First-principles data

| Crystal | Case | Theory | Remark | Intrinsic switching field from the maximum slope of the energy path, forward [MV/cm] | Intrinsic coercive field from the maximum slope of the switching path, backward [MV/cm] |
|---|---|---|---|---|---|
| Ce-doped polar orthorhombic Hf₀.₂₅Zr₀.₇₅O₂ (Pca2₁) with Ce on 3.12% of cation sites | stress-free, one quasi-random Zr24Hf7CeO64 cell, uniform polarization reversal through the tetragonal structure | DFT-PBEsol | the same calculation in r2SCAN+rVV10 missed its lab check; real films switch at far lower fields | 11.0 | 11.1 |